Relaxed structures from a DFT study of interstitial P in Bi3SbTe6 (R-3m)

They can include metastable forms and reference structures, such as a clean host or a free molecule. Learned potentials proposed many of the starting structures, and made any amorphous part.

A periodic cell (Bi36PSb12Te72, charge +3), relaxed in r2SCAN+rVV10:
121
Lattice="-4.3691 -12.6126 10.4233 -13.1074 2.5225 10.4233 -13.1074 -2.5225 -10.4233" pbc="T T T"
Te -15.323 -3.836 -6.656
Te -17.46 -2.61 -3.768
Te -13.056 -2.49 -3.828
Te -15.327 -6.267 -3.743
Te -8.654 -2.435 -3.684
Bi -15.298 -8.846 -2.068
Bi -13.071 -4.977 -2.109
Bi -19.672 -1.3 -2.106
Bi -15.263 -1.271 -2.111
Sb -17.458 -5.051 -2.019
Bi -10.954 -1.169 -1.975
Sb -8.689 -5.257 -1.877
Bi -6.473 -1.314 -1.681
Te -21.868 -0.029 -0.071
Te -15.27 -11.354 -0.022
Te -17.461 -7.578 -0.026
Te -13.091 -7.532 -0.022
Te -19.656 -3.794 -0.044
Te -15.275 -3.781 -0.028
Te -10.918 -3.769 0.017
Te -13.109 -0.002 -0.009
Te -0.019 -0.015 0.007
Te -6.544 -3.852 0.068
Te -8.757 0.005 0.068
Te -4.302 0.01 0.065
Bi -15.405 -14.01 1.872
Bi -13.034 -9.917 1.855
Bi -21.854 -10.085 2.043
Bi -24.028 -6.3 2.012
Bi -19.643 -6.296 2
Bi -15.305 -6.239 1.998
Bi -26.207 -2.586 2.032
Sb -21.845 -2.562 1.952
Bi -17.463 -2.548 1.983
Sb -13.091 -2.527 2
Bi -19.65 -13.865 2.146
Sb -17.385 -10.037 2.056
Bi -6.536 -6.333 2.127
Bi -10.899 -6.238 2.054
Bi -8.74 -2.537 2.09
Sb -4.339 -2.538 2.073
Te -13.157 -12.568 3.646
Te -19.733 -1.275 3.618
Te -17.419 -12.545 3.719
Te -24.083 -8.859 3.72
Te -19.576 -8.852 3.711
Te -10.858 -8.851 3.706
Te -15.31 -8.842 3.692
Te -21.832 -4.972 3.7
Te -13.115 -4.971 3.729
Te -23.955 -1.321 3.685
Te -15.253 -1.296 3.708
Te -21.836 -12.59 3.838
Te -6.618 -8.907 3.77
Te -26.2 -5.071 3.792
Te -8.733 -5.059 3.842
Te -17.479 -5.025 3.767
Te -4.348 -5.002 3.762
Te -11.001 -1.308 3.759
Te -6.481 -1.303 3.765
P -11.536 -13.484 5.343
Te -26.228 -7.658 6.634
Te -21.831 -7.576 6.57
Te -13.114 -7.597 6.644
Te -4.357 -7.57 6.602
Te -8.757 -0.031 6.587
Te -24.091 -11.328 6.653
Te -19.584 -11.317 6.653
Te -15.388 -11.291 6.712
Te -6.593 -11.318 6.728
Te -17.462 -7.659 6.676
Te -8.712 -7.669 6.726
Te -19.714 -3.776 6.717
Te -15.243 -3.764 6.689
Te -11.004 -3.783 6.694
Te -23.923 -3.738 6.681
Te -6.483 -3.738 6.667
Te -13.145 -0.112 6.659
Te -17.527 -0.015 6.712
Te -10.957 -11.448 6.762
Bi -21.837 -10.085 8.319
Bi -4.302 -10.081 8.34
Bi -24.034 -6.346 8.277
Bi -15.326 1.197 8.348
Bi -10.946 1.202 8.309
Sb -26.216 -10.105 8.371
Sb -17.514 -10.072 8.438
Bi -19.639 -6.368 8.358
Bi -15.282 -6.316 8.393
Bi -10.921 -6.342 8.393
Bi -6.521 -6.267 8.356
Bi -17.457 -2.571 8.423
Sb -13.119 -2.562 8.421
Bi -8.746 -2.536 8.367
Bi -13.215 -10.055 8.452
Sb -8.527 -10.015 8.577
Te -21.833 -12.617 10.37
Te -6.56 -8.852 10.369
Te -24.009 -8.791 10.365
Te -19.678 -8.832 10.408
Te -15.31 -8.842 10.427
Te -10.921 -8.849 10.445
Te -17.488 -5.075 10.435
Te -13.109 -5.058 10.417
Te -8.73 -5.059 10.406
Te -21.848 -5.014 10.352
Te -15.295 -1.271 10.431
Te -10.935 -1.273 10.39
Bi -24.046 -11.405 12.197
Bi -19.638 -11.371 12.444
Sb -13.085 -7.572 12.426
Bi -15.267 -3.805 12.446
Bi -15.313 -11.341 12.525
Bi -10.895 -11.333 12.514
Sb -21.842 -7.624 12.482
Bi -17.491 -7.587 12.486
Te -21.883 -10.041 14.075
Te -15.232 -6.356 14.144
Te -17.511 -10.097 14.242
Te -13.105 -10.013 14.172
Te -15.217 -8.816 17.069

A periodic cell (Bi36PSb12Te72, charge +2, atomic moments summing to 0.6 μB), relaxed in r2SCAN+rVV10:
121
Lattice="-4.3691 -12.6126 10.4233 -13.1074 2.5225 10.4233 -13.1074 -2.5225 -10.4233" pbc="T T T"
Te -15.325 -3.797 -6.701
Te -15.35 -6.261 -3.771
Te -17.462 -2.563 -3.757
Te -13.121 -2.499 -3.793
Te -10.871 -6.241 -3.678
Te -8.786 -2.592 -3.66
Bi -15.275 -8.837 -2.101
Sb -17.475 -5.022 -2.053
Bi -19.666 -1.237 -2.096
Bi -13.165 -5.012 -2.047
Bi -6.559 -1.273 -2
Bi -15.288 -1.249 -2.031
Bi -10.973 -1.215 -2.022
Sb -8.963 -4.936 -1.811
Te -17.436 -7.582 -0.069
Te -19.659 -3.737 -0.06
Te -15.273 -11.333 -0.03
Te -13.099 -7.557 0
Te -15.304 -3.765 -0.007
Te -10.975 -3.757 0.029
Te -6.561 -3.779 0.045
Te -13.13 0.008 0.042
Te -8.752 0.004 0.026
Te -8.779 -7.546 0.077
Bi -19.631 -6.366 1.742
Sb -21.795 -2.351 1.891
Bi -19.663 -13.854 2.018
Bi -15.285 -13.805 2.021
Bi -21.831 -10.117 2.015
Sb -17.472 -10.09 1.984
Bi -13.114 -10.088 2.047
Bi -24.138 -6.405 1.96
Bi -15.228 -6.334 1.96
Bi -17.511 -2.467 1.966
Sb -4.372 -2.495 2.02
Bi -10.924 -6.286 2.118
Bi -6.56 -6.28 2.09
Bi -26.135 -2.483 2.076
Sb -13.17 -2.481 2.107
Bi -8.724 -2.517 2.068
Te -19.586 -8.82 3.643
Te -21.763 -4.923 3.619
Te -17.48 -12.514 3.719
Te -24.075 -8.874 3.718
Te -15.368 -8.844 3.711
Te -17.522 -5.053 3.686
Te -19.724 -1.266 3.712
Te -6.482 -1.273 3.738
Te -23.921 -1.246 3.717
Te -21.827 -12.597 3.785
Te -13.121 -12.591 3.809
Te -10.888 -8.855 3.772
Te -6.618 -8.853 3.775
Te -26.162 -5.031 3.803
Te -13.159 -4.972 3.759
Te -8.741 -5.024 3.84
Te -4.365 -4.945 3.765
Te -15.28 -1.306 3.779
Te -10.996 -1.289 3.765
P -19.761 -5.421 5.098
Te -13.154 -7.591 6.625
Te -4.358 -7.57 6.597
Te -8.739 0.019 6.598
Te -24.069 -11.273 6.665
Te -19.6 -11.279 6.719
Te -15.388 -11.288 6.715
Te -10.887 -11.33 6.715
Te -6.618 -11.301 6.691
Te -8.76 -7.65 6.675
Te -26.169 -7.629 6.663
Te -21.799 -7.544 6.731
Te -15.222 -3.751 6.737
Te -10.996 -3.752 6.667
Te -6.494 -3.739 6.664
Te -13.105 -0.061 6.694
Te -17.476 -0.009 6.676
Te -17.526 -7.624 6.783
Te -19.772 -3.675 6.898
Bi -10.967 -6.34 8.334
Bi -6.549 -6.324 8.335
Bi -8.749 -2.501 8.34
Bi -21.865 -10.067 8.411
Bi -13.12 -10.091 8.418
Sb -8.754 -10.097 8.422
Bi -4.36 -10.069 8.38
Sb -26.214 -10.044 8.369
Bi -24.007 -6.298 8.418
Bi -15.319 -6.346 8.394
Sb -13.063 -2.501 8.414
Bi -15.294 1.298 8.387
Bi -10.913 1.253 8.383
Sb -17.494 -10.106 8.473
Bi -17.298 -2.44 8.528
Bi -19.674 -6.322 8.627
Te -30.572 -12.606 10.414
Te -26.199 -12.582 10.42
Te -21.851 -12.597 10.444
Te -8.736 -12.605 10.428
Te -24.03 -8.804 10.447
Te -10.933 -8.82 10.414
Te -6.551 -8.822 10.395
Te -8.766 -5.06 10.365
Te -10.908 -1.255 10.407
Te -15.257 -1.241 10.434
Te -19.67 -8.833 10.491
Te -15.295 -8.821 10.465
Te -17.444 -5.027 10.495
Te -13.102 -5.031 10.458
Sb -13.11 -7.591 12.444
Bi -24.03 -11.283 12.476
Bi -19.658 -11.339 12.527
Bi -15.309 -11.343 12.485
Bi -10.909 -11.324 12.453
Bi -17.468 -7.572 12.521
Sb -21.856 -7.545 12.487
Bi -15.275 -3.757 12.535
Te -21.854 -10.013 14.205
Te -13.098 -10.019 14.168
Te -15.208 -6.333 14.189
Te -17.474 -10.09 14.265
Te -15.218 -8.783 17.11

A periodic cell (Bi36PSb12Te72, charge -1), relaxed in r2SCAN+rVV10:
121
Lattice="-4.3691 -12.6126 10.4233 -13.1074 2.5225 10.4233 -13.1074 -2.5225 -10.4233" pbc="T T T"
Te -15.351 -3.838 -6.671
Te -15.32 -6.263 -3.758
Te -17.443 -2.567 -3.755
Te -8.728 -2.597 -3.77
Te -13.087 -2.512 -3.84
Bi -13.088 -5.021 -2.069
Bi -19.684 -1.275 -2.058
Bi -10.926 -1.259 -2.064
Bi -15.216 -8.824 -2.038
Sb -8.732 -5.057 -2.036
Sb -17.415 -4.983 -1.998
Bi -15.254 -1.257 -2.045
Bi -6.573 -1.339 -2.029
Te -15.291 -11.356 -0.014
Te -13.057 -7.535 0.007
Te -19.635 -3.771 0.008
Te -10.911 -3.754 -0.039
Te -6.546 -3.838 0.015
Te -15.22 -3.746 0.033
Te -21.849 -0.006 -0.028
Te -17.334 -7.492 0.095
Te -4.384 -0.124 0.111
Bi -19.67 -13.882 2.037
Bi -15.276 -13.856 2.019
Bi -21.86 -10.112 2.047
Sb -17.469 -10.087 1.999
Bi -13.087 -10.081 2.004
Bi -24.058 -6.294 2.035
Bi -19.636 -6.3 2.033
Bi -10.896 -6.269 1.991
Bi -6.536 -6.287 2.041
Bi -26.213 -2.533 2.036
Sb -21.831 -2.516 2.009
Bi -17.451 -2.532 2.04
Sb -13.074 -2.499 2.031
Bi -8.746 -2.485 1.97
Sb -4.363 -2.533 2.022
Bi -15.245 -6.268 2.106
Te -17.472 -12.554 3.731
Te -19.607 -8.87 3.736
Te -15.334 -8.871 3.74
Te -10.831 -8.876 3.66
Te -21.845 -4.982 3.735
Te -8.764 -4.914 3.694
Te -23.975 -1.292 3.735
Te -19.713 -1.289 3.737
Te -10.95 -1.266 3.749
Te -21.841 -12.631 3.832
Te -13.105 -12.613 3.784
Te -24.112 -8.857 3.761
Te -26.226 -5.041 3.827
Te -17.463 -5.033 3.828
Te -4.419 -5.045 3.815
Te -13.033 -4.94 3.779
Te -15.222 -1.283 3.752
Te -6.51 -1.342 3.759
Te -7.814 -7.056 6.156
Te -24.092 -11.327 6.646
Te -19.579 -11.321 6.644
Te -15.332 -11.32 6.61
Te -26.196 -7.63 6.644
Te -21.832 -7.566 6.575
Te -17.463 -7.622 6.639
Te -13.201 -7.519 6.607
Te -23.953 -3.74 6.648
Te -17.47 -0.008 6.603
Te -8.736 -0.016 6.598
Te -10.913 -11.472 6.687
Te -6.664 -11.25 6.687
Te -4.269 -7.52 6.704
Te -10.932 -3.805 6.697
Te -19.694 -3.739 6.656
Te -15.216 -3.737 6.661
Te -13.117 -0.06 6.681
P -9.776 -8.29 6.85
Te -6.389 -3.687 6.772
Bi -21.847 -10.094 8.34
Sb -8.919 -10.156 8.42
Sb -26.246 -10.111 8.372
Sb -17.47 -10.099 8.374
Bi -13.166 -10.104 8.352
Bi -4.403 -10.068 8.388
Bi -11.007 -6.446 8.409
Bi -24.003 -6.312 8.354
Bi -19.666 -6.314 8.351
Bi -15.324 -6.309 8.373
Bi -17.46 -2.515 8.375
Sb -13.092 -2.549 8.395
Bi -8.743 -2.532 8.388
Bi -15.329 1.285 8.372
Bi -10.925 1.251 8.35
Bi -6.366 -6.197 8.551
Te -21.835 -12.615 10.395
Te -17.446 -12.598 10.409
Te -13.103 -12.552 10.366
Te -24.054 -8.855 10.356
Te -19.635 -8.859 10.351
Te -15.261 -8.839 10.363
Te -6.592 -8.836 10.43
Te -21.837 -5.054 10.391
Te -8.743 -5.064 10.437
Te -17.5 -5.036 10.429
Te -15.285 -1.264 10.415
Te -10.916 -1.26 10.418
Te -13.11 2.515 10.417
Te -10.977 -8.86 10.509
Te -13.164 -5.024 10.484
Sb -21.837 -7.599 12.33
Bi -24.036 -11.35 12.441
Bi -19.632 -11.35 12.449
Bi -17.455 -7.612 12.402
Bi -10.916 -11.372 12.521
Bi -15.286 -11.335 12.478
Sb -13.132 -7.549 12.482
Bi -15.298 -3.773 12.493
Te -19.7 -6.458 14.031
Te -21.849 -10.037 14.129
Te -17.482 -10.094 14.225
Te -13.123 -10.029 14.206
Te -15.298 -6.348 14.194
Te -15.271 -8.797 17.073

A periodic cell (Bi18PSb6Te36, charge -1), relaxed in r2SCAN+rVV10:
61
Lattice="-4.3691 -2.5225 -10.4233 8.7383 5.045 -10.4233 0 -15.1351 0" pbc="T T T"
Sb 4.365 -7.549 -18.888
Bi 4.387 -0.073 -18.815
Te 4.431 -9.917 -17.197
Te 2.031 1.13 -17.167
Te 2.243 -6.429 -17.047
Te 4.32 -2.539 -16.962
Te 4.466 2.489 -15.489
Te 0.039 -5.111 -14.265
Te 2.295 -8.965 -14.152
Te 6.513 -8.912 -14.159
Te 4.4 -5.175 -14.22
Te 0.052 -12.733 -14.139
Te 2.151 -1.227 -14.133
Te 6.532 -1.17 -14.148
P 4.361 2.47 -13.104
Bi -2.191 -11.375 -12.483
Bi 0.062 -7.619 -12.508
Sb 4.387 -7.61 -12.451
Bi 2.209 -3.851 -12.488
Bi -2.165 -3.84 -12.497
Bi 6.581 -3.782 -12.509
Sb 0.01 -0.04 -12.414
Bi 6.636 3.783 -12.262
Bi 2.11 -11.408 -12.24
Bi 4.326 -0.105 -12.232
Te 2.266 -6.411 -10.513
Te 6.571 -6.338 -10.453
Te -2.196 -13.868 -10.444
Te -2.163 -6.35 -10.448
Te 0.047 -2.61 -10.447
Te -4.256 -2.504 -10.353
Te 2.052 1.14 -10.362
Te -0.109 -10.095 -10.3
Te 4.371 -10.101 -10.324
Te 4.356 -2.689 -10.296
Te 6.587 1.2 -10.319
Sb 0.068 -5.143 -8.485
Bi 6.537 -8.856 -8.393
Bi -2.068 -1.251 -8.404
Sb 4.319 2.442 -8.401
Bi -0.049 -12.662 -8.303
Bi 2.147 -8.887 -8.294
Bi -2.243 -8.844 -8.33
Bi 4.376 -5.163 -8.328
Bi 2.165 -1.354 -8.306
Bi 6.532 -1.335 -8.294
Te -1.928 -3.902 -6.786
Te -2.293 -11.403 -6.632
Te 2.221 -11.425 -6.622
Te -0.039 -7.532 -6.626
Te 2.132 -3.922 -6.64
Te 4.367 -0.003 -6.621
Te 4.37 -7.684 -6.541
Te 0.024 -0.037 -6.506
Te 0.001 -10.094 -3.846
Te 2.126 -6.294 -3.794
Te 2.242 1.243 -3.774
Te -0.046 -2.593 -3.729
Bi 0.004 -12.638 -2.08
Sb 0.014 -5.092 -2.03
Te -0.008 -7.528 -0.083

A periodic cell (Bi36PSb12Te72, charge -1), relaxed in r2SCAN+rVV10:
121
Lattice="-4.3691 -12.6126 10.4233 -13.1074 2.5225 10.4233 -13.1074 -2.5225 -10.4233" pbc="T T T"
Te -13.114 -2.526 -10.409
Te -15.368 -3.816 -6.655
Te -13.088 -2.505 -3.87
Te -15.357 -6.266 -3.768
Te -17.475 -2.579 -3.77
Te -8.711 -2.581 -3.776
Bi -15.327 -8.841 -2.068
Bi -13.104 -5.024 -2.076
Bi -19.676 -1.282 -2.057
Bi -6.559 -1.257 -2.051
Bi -15.264 -1.245 -2.097
Bi -10.934 -1.221 -2.118
Sb -17.501 -5.054 -2.035
Sb -8.72 -5.041 -2.042
Te -15.311 -11.374 -0.056
Te -13.11 -7.574 -0.065
Te -15.301 -3.758 -0.066
Te -10.905 -3.772 -0.054
Te -17.504 -7.567 -0.041
Te -19.666 -3.783 -0.002
Te -6.558 -3.79 0.018
Te -21.847 -0.005 -0.018
Te -4.391 -0.025 0.042
Te -24.015 -3.781 0.059
Te -8.735 -0.106 0.114
Te -21.752 -7.518 0.155
Bi -13.085 -10.14 1.944
Sb -13.091 -2.455 1.919
Bi -15.27 -13.862 2.038
Sb -17.513 -10.105 1.954
Bi -15.316 -6.262 1.965
Bi -10.864 -6.284 1.95
Sb -21.824 -2.512 2.028
Bi -17.455 -2.519 2.031
Bi -19.674 -13.867 2.058
Bi -21.815 -10.092 2.13
Bi -24.011 -6.276 2.132
Bi -19.605 -6.268 2.094
Bi -6.592 -6.282 2.114
Bi -8.745 -2.575 2.11
Bi -26.209 -2.531 2.072
Sb -4.387 -2.526 2.055
Te -10.748 -8.961 3.572
Te -15.435 -8.925 3.597
Te -13.105 -4.841 3.579
Te -17.471 -12.537 3.734
Te -19.692 -1.274 3.738
Te -15.217 -1.276 3.691
Te -13.094 -12.607 3.781
Te -24.069 -8.865 3.828
Te -6.686 -8.879 3.772
Te -19.541 -8.843 3.788
Te -17.387 -4.999 3.835
Te -4.433 -4.972 3.833
Te -21.793 -4.941 3.808
Te -23.969 -1.279 3.761
Te -11.024 -1.341 3.773
Te -6.529 -1.348 3.821
Te -21.835 -12.633 3.868
Te -8.832 -5.098 3.888
Te -26.226 -5.026 3.884
Te -13.08 -7.568 5.326
Te -24.07 -11.331 6.645
Te -19.53 -11.284 6.608
Te -15.233 -11.255 6.638
Te -21.794 -7.55 6.559
Te -17.315 -7.559 6.646
Te -4.418 -7.575 6.591
Te -17.467 -0.003 6.633
Te -8.756 -0.035 6.623
Te -10.936 -11.287 6.704
Te -6.667 -11.336 6.681
Te -26.21 -7.626 6.655
Te -8.864 -7.635 6.732
Te -6.54 -3.77 6.682
Te -23.946 -3.735 6.654
Te -19.665 -3.724 6.653
Te -13.12 -0.092 6.713
Te -15.178 -3.794 6.755
Te -11.029 -3.829 6.762
P -13.093 -7.563 7.708
Bi -21.809 -10.083 8.325
Bi -24 -6.315 8.347
Bi -19.603 -6.342 8.309
Sb -26.229 -10.109 8.375
Sb -17.455 -10.094 8.387
Sb -8.763 -10.096 8.443
Bi -4.417 -10.092 8.369
Bi -6.599 -6.35 8.373
Bi -17.477 -2.517 8.406
Bi -8.77 -2.54 8.406
Bi -15.326 1.244 8.413
Bi -10.928 1.235 8.401
Sb -13.125 -2.538 8.456
Bi -13.112 -10.162 8.572
Bi -15.341 -6.292 8.6
Bi -10.894 -6.288 8.648
Te -17.453 -12.516 10.291
Te -24.004 -8.851 10.344
Te -19.558 -8.859 10.291
Te -21.831 -12.606 10.38
Te -6.647 -8.882 10.36
Te -21.805 -5.054 10.368
Te -15.31 -1.257 10.486
Te -10.904 -8.862 10.582
Te -15.308 -8.836 10.556
Te -17.557 -4.987 10.556
Te -13.109 -5.003 10.602
Sb -21.782 -7.595 12.321
Bi -24.022 -11.344 12.436
Bi -19.633 -11.332 12.422
Bi -15.296 -11.361 12.529
Bi -10.915 -11.382 12.539
Bi -17.487 -7.561 12.537
Sb -13.109 -7.572 12.536
Bi -15.311 -3.754 12.554
Te -21.836 -10.031 14.11
Te -13.132 -10.075 14.244
Te -17.511 -10.111 14.266
Te -15.282 -6.341 14.254
Te -15.258 -8.82 17.093

A periodic cell (Bi18PSb6Te36, charge -1), relaxed in r2SCAN+rVV10 with forces of up to 0.12 eV/Å left:
61
Lattice="-4.3691 -2.5225 -10.4233 8.7383 5.045 -10.4233 0 -15.1351 0" pbc="T T T"
Sb 4.363 -7.634 -18.883
Bi 4.328 -0.012 -18.809
Te 2.324 -6.361 -17.21
Te 2.073 -13.88 -17.118
Te 4.299 -10.017 -17.098
Te 4.396 -2.543 -17.094
Te 0.013 -12.718 -14.259
Te 4.368 -12.576 -14.321
Te 2.188 -8.728 -14.212
Te 6.441 -8.749 -14.211
Te 4.31 -5.014 -14.246
Te 2.073 -1.228 -14.2
Te 6.608 -1.19 -14.224
Te -0.108 -5.134 -13.987
Bi -2.164 -11.38 -12.583
Bi 2.192 -11.323 -12.568
Bi 6.518 -11.308 -12.521
Sb 4.339 -7.519 -12.464
Bi 2.172 -3.754 -12.452
Bi 6.519 -3.746 -12.531
Bi 4.344 0.041 -12.524
Bi -0.042 -7.623 -12.374
Sb 0.014 0.005 -12.436
Bi -2.227 -3.76 -12.281
Te 4.328 -9.931 -10.578
Te 2.157 -13.842 -10.541
Te 4.369 -2.449 -10.472
Te 6.514 1.291 -10.472
Te -2.177 -13.895 -10.45
Te -0.003 -10.187 -10.416
Te 8.627 -10.058 -10.406
Te -2.246 -6.354 -10.388
Te 6.495 -6.255 -10.441
Te 2.162 -6.235 -10.436
Te 0.016 -2.465 -10.36
Bi 6.736 -1.324 -8.619
Sb 4.292 -12.454 -8.464
Bi -2.237 -16.408 -8.394
Bi -0.065 -12.645 -8.388
Bi -2.181 -8.848 -8.393
Bi 6.455 -8.774 -8.388
Bi 2.115 -8.743 -8.43
Sb -0.023 -5.016 -8.359
Bi 4.298 -4.989 -8.395
Bi 2.252 -0.955 -8.21
Te -2.263 -11.413 -6.685
Te 2.18 -11.23 -6.743
Te -0.025 -7.518 -6.654
Te -2.17 -3.813 -6.666
Te 2.038 -3.806 -6.689
P 3.394 1.06 -6.725
Te -0.173 -15.158 -6.577
Te 4.296 -7.509 -6.622
Te 4.872 -0.918 -6.373
Te -0.022 -10.098 -3.865
Te 2.122 -6.271 -3.789
Te 0.004 -2.564 -3.736
Te 2.164 1.23 -3.661
Bi -0.035 -12.586 -2.052
Sb -0.009 -5.023 -2.036
Te 0.101 -7.645 -0.125

A periodic cell (Bi36PSb12Te72, charge +3), relaxed in r2SCAN+rVV10 with forces of up to 0.12 eV/Å left:
121
Lattice="-4.3691 -12.6126 10.4233 -13.1074 2.5225 10.4233 -13.1074 -2.5225 -10.4233" pbc="T T T"
Te -15.332 -3.8 -6.684
Te -15.339 -6.261 -3.808
Te -17.456 -2.552 -3.796
Te -13.113 -2.489 -3.824
Te -10.88 -6.235 -3.711
Te -8.779 -2.576 -3.698
Bi -15.291 -8.853 -2.141
Sb -17.486 -5.026 -2.091
Bi -13.174 -5.002 -2.074
Bi -19.672 -1.238 -2.124
Bi -15.292 -1.263 -2.049
Bi -6.57 -1.283 -2.015
Bi -10.971 -1.216 -2.037
Sb -8.962 -4.938 -1.85
Te -17.444 -7.588 -0.082
Te -19.657 -3.729 -0.075
Te -15.271 -11.337 -0.04
Te -13.113 -7.542 0.028
Te -24.009 -3.774 -0.02
Te -15.316 -3.761 -0.009
Te -10.95 -3.774 -0.009
Te -6.561 -3.781 0.042
Te -8.754 0.004 0.026
Te -8.788 -7.543 0.074
Bi -19.659 -6.378 1.7
Bi -24.13 -6.411 1.94
Bi -15.211 -6.398 1.893
Sb -21.794 -2.357 1.9
Bi -17.54 -2.426 1.943
Bi -19.665 -13.854 2.023
Bi -15.289 -13.817 2.019
Bi -21.825 -10.124 2.036
Sb -17.463 -10.104 1.986
Sb -4.373 -2.49 2.039
Bi -13.106 -10.112 2.05
Bi -10.913 -6.289 2.145
Bi -6.56 -6.27 2.104
Bi -26.133 -2.491 2.082
Sb -13.188 -2.494 2.124
Bi -8.717 -2.515 2.08
Te -17.484 -12.529 3.733
Te -24.077 -8.876 3.74
Te -15.362 -8.854 3.716
Te -19.583 -8.819 3.655
Te -17.581 -5.003 3.74
Te -21.715 -4.943 3.666
Te -23.941 -1.259 3.734
Te -19.733 -1.244 3.716
Te -21.831 -12.608 3.818
Te -13.133 -12.605 3.823
Te -10.904 -8.866 3.801
Te -6.631 -8.856 3.794
Te -26.161 -5.038 3.823
Te -13.187 -4.999 3.764
Te -4.378 -4.955 3.795
Te -15.292 -1.311 3.785
Te -11.007 -1.3 3.773
Te -6.501 -1.276 3.764
Te -8.746 -5.027 3.87
P -19.676 -5.593 5.1
Te -24.056 -11.266 6.627
Te -26.162 -7.619 6.633
Te -13.15 -7.588 6.599
Te -8.762 -7.636 6.642
Te -4.351 -7.574 6.556
Te -10.984 -3.747 6.64
Te -6.492 -3.738 6.628
Te -17.478 -0.008 6.64
Te -8.731 0.022 6.567
Te -19.583 -11.276 6.691
Te -15.378 -11.275 6.699
Te -10.887 -11.324 6.699
Te -6.616 -11.303 6.662
Te -21.782 -7.519 6.705
Te -15.217 -3.752 6.713
Te -13.105 -0.051 6.668
Te -17.521 -7.605 6.764
Te -19.733 -3.721 6.785
Bi -10.988 -6.352 8.3
Bi -6.553 -6.341 8.293
Bi -8.761 -2.498 8.313
Bi -21.853 -10.075 8.386
Bi -13.128 -10.095 8.42
Sb -8.763 -10.107 8.408
Bi -4.372 -10.087 8.37
Sb -26.211 -10.049 8.351
Bi -15.338 -6.354 8.378
Bi -23.979 -6.306 8.373
Sb -13.078 -2.5 8.394
Bi -15.312 1.29 8.369
Bi -10.922 1.251 8.363
Sb -17.501 -10.128 8.484
Bi -17.315 -2.449 8.496
Bi -19.652 -6.308 8.649
Te -26.199 -12.596 10.418
Te -21.856 -12.581 10.431
Te -17.502 -12.598 10.45
Te -8.743 -12.602 10.423
Te -24.029 -8.796 10.426
Te -10.931 -8.814 10.424
Te -6.548 -8.819 10.391
Te -8.754 -5.063 10.368
Te -15.279 -1.25 10.419
Te -19.676 -8.835 10.489
Te -15.296 -8.817 10.47
Te -17.439 -5.026 10.497
Te -13.091 -5.028 10.488
Bi -24.04 -11.269 12.47
Bi -15.306 -11.342 12.497
Bi -10.906 -11.319 12.47
Bi -17.464 -7.57 12.537
Sb -13.106 -7.597 12.479
Sb -21.859 -7.54 12.501
Bi -19.654 -11.328 12.55
Bi -15.268 -3.747 12.563
Te -21.869 -10.025 14.224
Te -13.11 -10.039 14.202
Te -15.235 -6.335 14.223
Te -17.484 -10.093 14.292
Te -15.211 -8.778 17.087
Te -17.469 -10.087 20.827

A periodic cell (Bi18PSb6Te36, charge +3), relaxed in r2SCAN+rVV10:
61
Lattice="-4.3691 -2.5225 -10.4233 8.7383 5.045 -10.4233 0 -15.1351 0" pbc="T T T"
Sb 4.357 -7.405 -18.963
Bi 4.361 -0.085 -18.932
Te 4.395 -10.052 -17.165
Te 2.155 1.243 -17.159
Te 2.259 -6.338 -17.093
Te 4.319 -2.496 -17.008
P 4.388 2.534 -16.327
Te 0.001 -5.034 -14.291
Te -0.021 -12.681 -14.165
Te 2.245 -8.825 -14.191
Te 6.526 -8.807 -14.195
Te 4.384 -5.12 -14.227
Te 2.116 -1.249 -14.168
Te 6.581 -1.207 -14.192
Te 4.348 -12.622 -13.848
Bi -2.223 -11.316 -12.523
Sb 4.427 -7.58 -12.531
Bi 0.018 -7.535 -12.528
Bi -2.108 -3.783 -12.49
Bi 2.192 -3.832 -12.52
Bi 6.591 -3.783 -12.528
Sb -0.009 -0.007 -12.459
Bi 6.717 -11.255 -12.343
Bi 1.968 -11.241 -12.325
Bi 4.351 -0.24 -12.325
Te -2.184 -13.827 -10.457
Te -2.171 -6.325 -10.452
Te 6.546 -6.287 -10.45
Te 0.038 -2.546 -10.457
Te 2.176 -13.877 -10.386
Te 4.353 -10.091 -10.426
Te -0.079 -10.039 -10.406
Te 2.184 -6.333 -10.4
Te 4.374 -2.616 -10.406
Te -4.334 -2.502 -10.422
Te 8.717 -2.513 -10.399
Te 6.542 1.251 -10.426
Bi 6.473 -8.796 -8.508
Sb 0.133 -5.133 -8.539
Bi -2.066 -1.196 -8.488
Sb 4.244 2.451 -8.513
Bi -0.038 -12.601 -8.341
Bi 2.171 -8.871 -8.331
Bi -2.25 -8.77 -8.283
Bi 4.389 -5.131 -8.285
Bi 2.172 -1.3 -8.344
Bi 6.512 -1.251 -8.332
Te -2.28 -11.373 -6.675
Te 2.242 -11.425 -6.671
Te 0.01 -7.483 -6.67
Te 2.119 -3.858 -6.677
Te -2.135 -3.785 -6.74
Te 4.33 0.085 -6.672
Te 4.364 -7.624 -6.583
Te 0.009 0.006 -6.603
Te 0.009 -10.093 -3.87
Te 2.264 -13.824 -3.757
Te 2.123 -6.25 -3.809
Te 0.003 -2.558 -3.772
Bi 0.036 -12.546 -2.066
Sb 0.015 -4.989 -2.108
